Calculated properties

1. amorphous SiO2 with 4.1 OH per nm², band of the Mo-O stretch of O bonded to Mo (one mode per cell) at the reacting site before the step O-H* + O-MoOCl3* → (O)2MoOCl2* + HCl (earlier: MoOCl4 binds at O-H and loses Cl as HCl), 1.5 nm² cell: PBEsol (remark: not checked against measurements; one small patch, and a learned potential made the glass; rough, from few k-points) total in-plane IR intensity per cell (both components added) 95 km/mol